DFT results

formula & space group & functional & result \\
\hline
Y$_3$Ni$_3$Al & #63 & r2SCAN & states at the Fermi level per eV per atom of its element (Y 4d) 0.72; states at the Fermi level per eV per atom of its element (Ni 3d) 0.54; states at the Fermi level per eV per atom of its element (Al 3p) 0.87 \\
BaAu$_3$Ga$_4$ & #123 & r2SCAN & mean Bader charge (Ba) 1.33 e; mean Bader charge (Au) -1.03 e; mean Bader charge (Ga) 0.44 e \\
Mg$_2$Fe$_3$Ge & #194 & HSE06 & calculated band gap 0.00 eV \\
Zn$_2$Ti$_3$O$_8$ & #12 & r2SCAN & volume 11.1 Å³/atom \\